rhombohedral MnNi₃Al₄ intermetallic in R-3m, no. 166, (10-11) surface
functional: DFT-r2SCAN
work function φ: 4.0 eV

rhombohedral titanium molybdenum germanide (Ti₆Mo₂Ge) in R-3, no. 148, (11-23) surface
functional: DFT-r2SCAN
work function φ: 3.8 eV

tetragonal sodium manganese nitride (NaMn₄N₄) in I4/m, no. 87, (130) surface
functional: DFT-r2SCAN
work function φ: 3.5 eV

tetragonal tantalum carbide (Ta₄C₃) in P4₁22, no. 91, (110) surface
functional: DFT-r2SCAN
work function φ: 3.7 eV

orthorhombic Nb₃SiC (130) in Cmcm, no. 63
functional: DFT-r2SCAN
work function φ: 4.3 eV

U4Co3Ni in P-4m2, (111) surface
functional: DFT-r2SCAN
work function φ: 3.5 eV

Tc2MnB in Cmcm, (131) surface
functional: DFT-r2SCAN
work function φ: 4.5 eV

cubic cobalt iron silicide (Co₂FeSi) in Fm-3m, no. 225, (331) surface
functional: DFT-r2SCAN
work function φ: 4.4 eV

hexagonal manganese germanide (MnGe) in P6₃/mmc, no. 194, (10-11) surface
functional: DFT-r2SCAN
work function φ: 4.2 eV

rhombohedral Fe₆NiIr₃ intermetallic in R3m, no. 160, (11-20) surface
functional: DFT-r2SCAN
work function φ: 4.9 eV

orthorhombic NaCdBi intermetallic in Pnma, no. 62, (012) surface
functional: r²SCAN+rVV10
work function φ: 3.8 eV

rhombohedral tantalum niobium germanide (Ta₂Nb₆Ge) in R-3, no. 148, (01-12) surface
functional: DFT-r2SCAN
work function φ: 3.8 eV